First-principles data

According to rev-vdW-DF2, a HfSSe (Se-Hf-S from the bottom) on HfSe2 bilayer with the top layer displaced halfway from the AbC AbC toward the AbC BcA stacking (atomic planes listed from the bottom, A/B/C for anions, layers strained to share one in-plane unit cell) (remark: not checked against measurements; sensitive to the choice of valence shells) has a ΔE_stack vs. AbC AbC of 30.77 meV per unit cell and a perpendicular distance between facing atomic planes of neighbouring layers of 3.199 Å.

According to LAK on r2SCAN geometries, a Ga atom (bonded to 4 O; 3.61 Å from the defect) at interstitial H (charge +1; as a hydroxyl; nearest metals Ga at 2.4 Å, Ga at 2.5 Å, Zn at 2.9 Å, In at 3.1 Å and Ga at 3.2 Å) in amorphous In-Ga-Zn oxide (In:Ga:Zn = 1:2:1) (remark: such values missed their lab check; a learned potential made the glass) has a gallium-71 quadrupolar coupling C_Q of -7.2 MHz.

At the r²SCAN level, HfO2 with the monoclinic P21/c structure, La acceptors on 12.5% of the cation sublattice, O-site vacancies (3.12%) providing charge compensation (Hf28La4O62 SQS supercell, one configuration, matched to the polar phase's (001) plane at +2% biaxial strain, own lowest-energy orientation) (remark: not checked against measurements) shows a pseudocubic lattice parameter, shortest axis of 5.200 Å, an intermediate pseudo-cubic cell parameter of 5.209 Å and a max(apc, bpc, cpc) of 5.395 Å.

According to PBEsol on HSE06 geometries, the Hf-O pair (Hf_Al–O_N) in w-AlN (charge -1, spin 1/2, about Cs symmetry, nucleus: Hf with 1 O at 2.08 Å and 4 N at 2.09 to 2.84 Å, part of the defect and with the most spin) (remark: hardly checked against measurements for such a metal; the orbital term is left out, and may be large; the isotropic part lacks core polarization) has a Hf-177 isotropic HFCC of 9.34 MHz and an axial part (A∥ − A_iso)/2 of the ¹⁷⁷Hf hyperfine tensor of -11.4 MHz.

According to transition-state theory on PBEsol with r2SCAN+rVV10's prefactor, a single Al adatom on Ru(0001) under 3% of biaxial compression (remark: not checked against measurements) has a Γ_hop per path in the easiest direction at 25 °C of 2.1e+10 s⁻¹ and a Γ_hop per path in the easiest direction at 100 °C of 6e+10 s⁻¹.

According to RPBE, the fcc Cu Σ5(210)[001] symmetric tilt grain boundary with substitutional Sc (1 Sc atom per 0.14 nm² of GB, loaded normal to the GB at 0 K, lateral dimensions fixed, 30-site bicrystal, minimum width 3.6 Å, GB spacing 12 Å, strain relative to the clean bicrystal length, tension positive) (remark: a rearranged structure's, as it has already given way in part) has a tensile stress at 24% strain of 10.2 GPa and a tensile stress at 27% strain of 8.8 GPa.

At the HSE level, Ca on Ga's site next to interstitial H in wurtzite GaN (P63mc) (charge +1, spin 1/2, about C1 symmetry, nucleus: N with 3 Ga at 1.96 to 1.98 Å and 1 Ca at 2.28 Å, with the most spin) shows a PAW-sphere p spin population of the atom of 0.495 electrons.

At the r²SCAN level, a Zn atom (bonded to 4 O; 3.83 Å from the defect) at interstitial H (charge -1; as H on metal; nearest metals Zn at 1.6 Å, Zn at 1.7 Å, Zn at 2.9 Å, Zn at 3.2 Å and Zn at 3.2 Å) in amorphous In-Zn oxide (In:Zn = 1:5) (remark: not checked against measurements; a learned potential made the glass; usually not the lowest form at this charge; includes a lasting rearrangement of the glass; without the cell's charged background, about 0.2 eV higher per unit of positive charge; with the core hole its sign may differ) shows an initial-state Zn 1s core-level binding energy shift relative to the Zn average in the defect-free film of -0.36 eV and an initial-state Zn 1s core-level binding energy shift relative to the same atom in the defect-free structure of -0.03 eV.

According to ωB97M-V//ωB97X-D3(BJ), the gas-phase dissociation Pt(CO)2(PMe3) → Pt(CO)2 + PMe3 (remark: not checked against measurements) has a dissociation energy at 0 K of 1.40 eV.

According to r2SCAN on HSE06 geometries, Ir substituting for Ti in antiferrodistortive SrTiO3 (charge +1, spin 1, about C1 symmetry, nucleus: O with 1 Ti at 1.94 Å, 1 Ir at 1.98 Å and 2 Sr at 2.72 to 2.74 Å, 1.98 Å from the atom with the most spin) (remark: some of the distortion may be the host's own) has a ¹⁷O quadrupole coupling constant of -5.21 MHz and a net spin within the atom's Voronoi cell of 0.048 electrons.

According to RPBE on r2SCAN+rVV10 geometries, a shorted capacitor of polar (Pca21) Hf0.5Zr0.5O2 (001) between W(110) electrodes (8 cation planes thick, ordered alloy, bcc W strained to fit the film, abrupt single-domain model, polarization counted from cubic fluorite, with V in place of all the outermost cations and 1/2 O added for each outermost cation at its top interface, polarized toward the top interface) (remark: not checked against measurements; sensitive to spin) has a top-contact Schottky barrier for electrons minus that of the stoichiometric contact of 0.46 eV.

According to r²SCAN, diffusion of the interstitial C along the (113) twin boundary in C54 TiSi2 (with a the shortest axis and c the longest) (remark: not checked against measurements) has a migration barrier Em, [1-10] direction of 1.59 eV, an Em in the plane, perpendicular to [1-10] of 1.87 eV, a lowest activation energy for migration along the boundary minus that in the bulk of 0.62 eV and a migration barrier in the easiest direction minus the bulk's, plus the segregation energy of -1.20 eV.

At the r2SCAN ΔSCF level, a Ga atom (neighbours O at 1.88, 1.93, 1.95, 1.95 and 1.98 Å; nearest metal Zn at 2.90 Å; 2.38 Å from the defect) at interstitial H (charge +1; as a hydroxyl; nearest metals Ga at 2.4 Å, In at 2.6 Å, Ga at 2.6 Å, In at 2.9 Å and In at 2.9 Å) in non-crystalline In–Ga–Zn oxide with [In]:[Ga]:[Zn] = 3:1:1 (remark: not checked against measurements; a learned potential made the glass; without the cell's charged background, about 0.2 eV higher per unit of positive charge) shows a core-electron binding energy shift ΔCEBE of Ga 2p from the Ga mean in the defect-free film of 0.05 eV.

At the DD-PBE0 on HSE06 geometries level, Pd substituting for Zn in wurtzite ZnO (charge +1, spin 3/2, about C3v symmetry, nucleus: Zn with 4 O at 1.95 to 2.01 Å, 3.3 Å from the atom with the most spin, mean of 6 alike) (remark: the isotropic part lacks core polarization) shows an isotropic hyperfine coupling constant of ⁶⁷Zn of -1.89 MHz and a ⁶⁷Zn dipolar hyperfine coupling T (A∥ = a_iso + 2T) of -0.33 MHz.

According to DD-PBE0 on HSE06 geometries, As substituting for O in bixbyite In2O3 (charge +2, spin 1/2, about C1 symmetry, nucleus: O with 4 In at 2.12 to 2.25 Å, 2.95 Å from the atom with the most spin) (remark: this charge is never the stable one) has a ¹⁷O Fermi contact term of -17.3 MHz, a ¹⁷O dipolar hyperfine coupling T (A∥ = a_iso + 2T) of -9.10 MHz, a ¹⁷O quadrupole coupling constant of 2.03 MHz and a net spin within the atom's Voronoi cell of 0.056 electrons.

According to PBEsol on r2SCAN+rVV10 geometries, the 8-formula-unit SrTiO3 perovskite supercell with 1 Ca substituted for Sr and 1 Zr for Ti (single quasirandom supercell with P1 symmetry at zero stress, pseudocubic axes a, b, c from shortest to longest) (remark: this method missed its lab check) has an aa component of the electronic dielectric tensor of 5.82, a b-axis optical permittivity of 5.87 and an ε∞ along c of 5.76.